DFT results

Within r2SCAN, cubic K2NaCoH6 [Fm-3m, cubic] is found to have a Bader volume averaged over K sites of 19.4 Å^3, a Bader volume averaged over Na sites of 10.0 Å^3, a Bader volume averaged over Co sites of 11.5 Å^3 and a Bader volume averaged over H sites of 9.9 Å^3.